[LDA] gallium(III) antimonide (GaSb) [No. 119], (100) surface, film thickness 16.4 Å: WF = 4.41 eV; vs expt.: GaSb (F-43m): work function = 4 eV (single crystal, (100) face, p-type)
[PBE] CoPtGe2 [No. 31]: unit-cell parameter a = 3.612 Å, lattice parameter b = 5.433 Å, unit cell dimension c = 6.162 Å, calculated density = 10.97 g/cc, mean nearest-neighbor separation = 2.427 Å, minimum distance between any two atoms = 2.424 Å